PBEsol run on Pt10In2CS (space group Pmmm), at 6 GPa finished: density of states N(E) averaged over approximately E_F ± 0.4 eV = 0.380 states/eV per atom
r²SCAN run on monoclinic W3VSi8 (space group P2/m, no. 10) finished: density of states N(E) averaged over approximately E_F ± 0.4 eV = 0.232 states/eV per atom
PBEsol run on tetragonal Ba3Ru2O7 (space group I4/mmm, no. 139), under uniaxial strain of -1% in the [001] direction (remark: doubtful) finished: density of states N(E) averaged over approximately E_F ± 0.4 eV = 0.534 states/eV per atom, maximum local spin moment = 1.009 μB
PBEsol run on cubic CoCuIr4O8 (space group F-43m, no. 216) (remark: doubtful) finished: density of states N(E) averaged over approximately E_F ± 0.4 eV = 0.487 states/eV per atom, spin polarisation in the vicinity of the Fermi level = -30.69 %
PBE run on rhombohedral CaTi4O8 (space group R-3m, no. 166) (remark: doubtful) finished: density of states N(E) averaged over approximately E_F ± 0.4 eV = 0.468 states/eV per atom, spin polarisation in the vicinity of the Fermi level = 21.88 %
PBEsol run on cubic vanadium(IV) sulfide (VS2) (space group Pa-3, no. 205), -2% isotropic strain within the (001) plane finished: density of states N(E) averaged over approximately E_F ± 0.4 eV = 0.910 states/eV per atom, spin polarisation in the vicinity of the Fermi level = 51.86 %, maximum local spin moment = 1.386 μB, E_strain = 10.39 meV per atom, mean in-plane normal stress in the tension-positive convention = -5.224 GPa
rev-vdW-DF2 run on rhombohedral Ge3Bi2Te6 (space group R3m, no. 160), -1.6% isotropic strain within the (0001) plane finished: density of states N(E) averaged over approximately E_F ± 0.4 eV = 0.203 states/eV per atom, E_strain = 3.208 meV per atom, mean in-plane normal stress in the tension-positive convention = -0.922 GPa
r²SCAN run on monoclinic Pb3Ru2S7 (space group C2/m, no. 12), under an applied pressure of 1 GPa finished: density of states N(E) averaged over approximately E_F ± 0.4 eV = 0.512 states/eV per atom
LDA run on Sn5Si3C4 (space group Pm), on the lattice of Ge5Si3C4 finished: density of states N(E) averaged over approximately E_F ± 0.4 eV = 0.101 states/eV per atom
r²SCAN run on TiV2NbO8 (space group Cmmm), -1.2% biaxial strain in the (100) plane finished: density of states N(E) averaged over approximately E_F ± 0.4 eV = 0.290 states/eV per atom, spin polarisation in the vicinity of the Fermi level = 98.23 %, maximum local spin moment = 1.128 μB, E_strain = 5.999 meV per atom, mean in-plane normal stress in the tension-positive convention = -7.831 GPa
MS2 run on hexagonal W5MoN6 (space group P-6m2, no. 187), under an applied pressure of 20 GPa finished: density of states N(E) averaged over approximately E_F ± 0.4 eV = 0.476 states/eV per atom
PBE run on monoclinic HfTi3Si4 (space group Pm, no. 6), Pm ordering, 30% unlike pairs finished: density of states N(E) averaged over approximately E_F ± 0.4 eV = 0.402 states/eV per atom, energy relative to the ordered P21/m structure = -3.802 meV per atom
PBE run on Hf3Co2Si3 (space group Cmcm), +1% biaxial strain in the (001) plane finished: density of states N(E) averaged over approximately E_F ± 0.4 eV = 0.717 states/eV per atom, E_strain = 3.196 meV per atom, mean in-plane normal stress in the tension-positive convention = 3.422 GPa
r²SCAN run on hexagonal La5Sn3 (space group P6_3/mcm, no. 193) finished: density of states N(E) averaged over approximately E_F ± 0.4 eV = 0.899 states/eV per atom
PW91 run on HfTaN2 (space group Amm2), +2% uniaxial strain along [001] finished: density of states N(E) averaged over approximately E_F ± 0.4 eV = 0.315 states/eV per atom
MS2 run on rhombohedral AgMn4O8 (space group R-3m, no. 166) (remark: doubtful) finished: density of states N(E) averaged over approximately E_F ± 0.4 eV = 0.245 states/eV per atom, spin polarisation in the vicinity of the Fermi level = -99.96 %
r²SCAN run on VTaGe4 (space group Pmc21) finished: density of states N(E) averaged over approximately E_F ± 0.4 eV = 0.535 states/eV per atom
r²SCAN run on Ag2V3S6Te (space group P-62m), -2.4% uniaxial strain along [1-100] finished: density of states N(E) averaged over approximately E_F ± 0.4 eV = 0.417 states/eV per atom, E_strain = 4.970 meV per atom, uniaxial tensile stress (negative in compression) = -3.727 GPa
LAK run on monoclinic AlGaNSb (space group Pc, no. 7) finished: density of states N(E) averaged over approximately E_F ± 0.4 eV = 0.074 states/eV per atom
r²SCAN run on monoclinic ReMoN2O2 (space group Pc, no. 7), under an applied pressure of 6 GPa finished: density of states N(E) averaged over approximately E_F ± 0.4 eV = 0.283 states/eV per atom
LDA run on trigonal Ti4S2Se3Te3 (space group P3m1, no. 156) finished: density of states N(E) averaged over approximately E_F ± 0.4 eV = 0.650 states/eV per atom
PBEsol run on orthorhombic InAuO (space group Cmme, no. 67), under an applied pressure of 15 GPa finished: density of states N(E) averaged over approximately E_F ± 0.4 eV = 0.151 states/eV per atom
PBEsol run on tetragonal VNbMo2O10 (space group P4mm, no. 99), +1.2% shear, axes [001] and [100] finished: density of states N(E) averaged over approximately E_F ± 0.4 eV = 0.264 states/eV per atom, spin polarisation in the vicinity of the Fermi level = -4.33 %, maximum local spin moment = 0.482 μB
MS2 run on cubic CrGa4 (space group Im-3m, no. 229) finished: density of states N(E) averaged over approximately E_F ± 0.4 eV = 0.138 states/eV per atom
PBE run on VNb2TaO8 (space group Cmmm) finished: density of states N(E) averaged over approximately E_F ± 0.4 eV = 0.394 states/eV per atom, spin polarisation in the vicinity of the Fermi level = 32.76 %, maximum local spin moment = 2.014 μB
PBEsol run on B2 MgY, CsCl-type input structure finished: density of states N(E) averaged over approximately E_F ± 0.4 eV = 1.050 states/eV per atom, arithmetic mean of the Voigt and Reuss shear moduli = 20.99 GPa, modulus of elasticity (Hill average) = 54.22 GPa, c11 = 53.61 GPa, c12 = 38.30 GPa, c44 = 40.06 GPa [observed: shear modulus = 26.8 GPa (Voigt average from measured stiffnesses), C11 = 53.3 GPa, C12 = 36.4 GPa, C44 = 39 GPa]
PBE run on rhombohedral Co2Ni3Si10 (space group R-3m, no. 166), +1.6% biaxial strain in (0001), no Poisson relaxation finished: density of states N(E) averaged over approximately E_F ± 0.4 eV = 0.240 states/eV per atom
LAK run on orthorhombic RuIr2TaO8 (space group Cmm2, no. 35) finished: density of states N(E) averaged over approximately E_F ± 0.4 eV = 0.270 states/eV per atom, spin polarisation in the vicinity of the Fermi level = 12.57 %, maximum local spin moment = 1.121 μB
PBE+D3 run on tetragonal In5Bi3 (space group I4/mcm, no. 140), under an applied pressure of 4 GPa finished: density of states N(E) averaged over approximately E_F ± 0.4 eV = 0.473 states/eV per atom
PBE run on trigonal Au7Ag3Sn2Bi3 (space group P3m1, no. 156), under an applied pressure of 6 GPa finished: density of states N(E) averaged over approximately E_F ± 0.4 eV = 0.341 states/eV per atom
TPSS run on monoclinic TiTa5Ru6 (space group P2/m, no. 10), under an applied pressure of 3 GPa finished: density of states N(E) averaged over approximately E_F ± 0.4 eV = 0.599 states/eV per atom
PBE run on tetragonal Ti2CuNiAl8 (space group P4/mmm, no. 123) finished: density of states N(E) averaged over approximately E_F ± 0.4 eV = 0.774 states/eV per atom, spin polarisation in the vicinity of the Fermi level = -5.92 %, maximum local spin moment = 0.223 μB